Simulation summary

SevenNet-l3i5 (machine-learned potential) run on ε-Au3In, (001) slab, 10.3 Å film finished: surface energy per unit area = 0.36 J/m^2
PBE run on KLaIrO4 (I4mm), N substituting for O (next to 1 Ir), 25% N (remark: doubtful) finished: DOS near EF (about ±0.4 eV) = 0.789 states/eV per atom
WC run on ZrTiSi4 (F222), (110) slab, 8.5 Å film finished: vacuum work function = 3.72 eV
r2SCAN run on B3NP2 (Imm2) finished: enthalpy of formation = -0.43 eV atom⁻¹
PBE run on RhCo (P63/mmc), (10-10) slab, 6.9 Å film finished: surface energy per unit area = 1.93 J/m^2
PBEsol run on Mg4CdS5 (I-4m2), (100) slab, 4.0 Å film finished: surface energy per unit area = 0.51 J/m^2
PBEsol run on Sc4PdPt3Sb4 (P-43m) finished: effective mass of electrons = 0.97 m0
PET-OMat-S (machine-learned potential) run on InAl2P2As (P3m1) finished: enthalpy of formation = -0.42 eV atom⁻¹
r2SCAN run on InAs (Imm2), neutral As monovacancy (V_As), under +2.25% of biaxial strain in the (110) plane, 32-atom cell (remark: doubtful: the moment doesn't fit the electron count, so bands are partly filled on this k-mesh) finished: net spin magnetic moment per cell = 0.750 μB, maximum atom-resolved spin moment = 0.066 μB
PBEsol run on WS2, N replacing S (N_S) in a sheet, 1 in 24 finished: net spin magnetic moment per cell = 1 μB, maximum atom-resolved spin moment = 0.215 μB
PET-MAD-S 1.6 (machine-learned potential) run on Al2GaAs3 (I-4m2), (100) slab, 10.0 Å film finished: surface energy per unit area = 0.80 J/m^2
r2SCAN run on CuAu-ordered Ga2PAs, neutral Ga monovacancy (V_Ga), 32-atom cell, from the pure elements finished: formation enthalpy = 4.33 eV